| Formula | Symmetry | Theory | Shear modulus μ [GPa] | Young's modulus of elasticity [GPa] |
|---|---|---|---|---|
| Ti₈Al₄CN₃ | No. 164 | DFT (r2SCAN) | 128 | 304 |
| TiCo₇ | No. 225 | DFT (r2SCAN) | 101 | 257 |
| sulvanite-type copper tantalum selenide | No. 215 | r²SCAN+rVV10 | 26 | 64 |
| Sb3TeS2 | P-3m1 | r²SCAN+D4 | 19 | 48 |
| spinel Cu₂GeO₄ | - | r²SCAN+U | 61 | 157 |
| Sr2CdWO6 | P21/c | DFT (r2SCAN) | 55 | 146 |
| CuCr₂Se₄ | No. 227 | DFT (r2SCAN) | 31 | 82 |
| monocalcium aluminate | No. 227 | DFT (r2SCAN) | 51 | 139 |